Cs3KPb4 (Cmcm)
functional: r²SCAN
average QTAIM charge of Cs: 0.69 e
average QTAIM charge of K: 0.71 e
average QTAIM charge of Pb: -0.69 e

Sc6Ga2C (Fm-3m)
functional: r²SCAN
average QTAIM charge of Sc: 1.32 e
average QTAIM charge of Ga: -2.39 e
average QTAIM charge of C: -2.42 e

Ti6ZnAl3 (P21/m)
functional: r²SCAN
average QTAIM charge of Ti: 0.61 e
average QTAIM charge of Zn: -0.94 e
average QTAIM charge of Al: -0.92 e

rock-salt InP (Fm-3m)
functional: r²SCAN
average QTAIM charge of In: 1.00 e
average QTAIM charge of P: -1.00 e

Nb2V3Ru (R-3m)
functional: r²SCAN
average QTAIM charge of Nb: 0.68 e
average QTAIM charge of V: 0.22 e
average QTAIM charge of Ru: -2.02 e

K4TlPu3O12 (I4/m)
functional: r2SCAN+U
average QTAIM charge of K: 0.87 e
average QTAIM charge of Tl: 0.88 e
average QTAIM charge of Pu: 2.71 e
average QTAIM charge of O: -1.04 e

KAl2Br7 (P21/c)
functional: r2SCAN+rVV10
average QTAIM charge of K: 0.87 e
average QTAIM charge of Al: 2.36 e
average QTAIM charge of Br: -0.80 e

Cs4Ce3YSe8 (R-3m)
functional: r2SCAN+rVV10
average QTAIM charge of Cs: 0.77 e
average QTAIM charge of Ce: 1.82 e
average QTAIM charge of Y: 1.99 e
average QTAIM charge of Se: -1.32 e

AgSc2S4 (Fd-3m)
functional: r²SCAN
average QTAIM charge of Ag: 0.56 e
average QTAIM charge of Sc: 1.87 e
average QTAIM charge of S: -1.07 e

Sc3Zn7Ga2 (R-3m)
functional: r²SCAN
average QTAIM charge of Sc: 1.46 e
average QTAIM charge of Zn: -0.51 e
average QTAIM charge of Ga: -0.42 e

K2MnSe2S (P-1)
functional: r2SCAN+rVV10
average QTAIM charge of K: 0.82 e
average QTAIM charge of Mn: 1.08 e
average QTAIM charge of Se: -0.90 e
average QTAIM charge of S: -0.92 e

MgPd6Pt (P4/mmm)
functional: r²SCAN
average QTAIM charge of Mg: 1.62 e
average QTAIM charge of Pd: -0.23 e
average QTAIM charge of Pt: -0.24 e

LaCuZnFeO6 (Pc)
functional: r2SCAN+U
average QTAIM charge of La: 2.18 e
average QTAIM charge of Cu: 1.26 e
average QTAIM charge of Zn: 1.37 e
average QTAIM charge of Fe: 1.93 e
average QTAIM charge of O: -1.12 e

BaCr2S4 (Pmmn)
functional: r²SCAN
average QTAIM charge of Ba: 1.51 e
average QTAIM charge of Cr: 1.42 e
average QTAIM charge of S: -1.09 e

Sc5Au2Sb (I4/mcm)
functional: r²SCAN
average QTAIM charge of Sc: 1.43 e
average QTAIM charge of Au: -2.38 e
average QTAIM charge of Sb: -2.15 e

CrTa2Se6 (C2/m)
functional: r2SCAN+rVV10
average QTAIM charge of Cr: 1.21 e
average QTAIM charge of Ta: 1.83 e
average QTAIM charge of Se: -0.81 e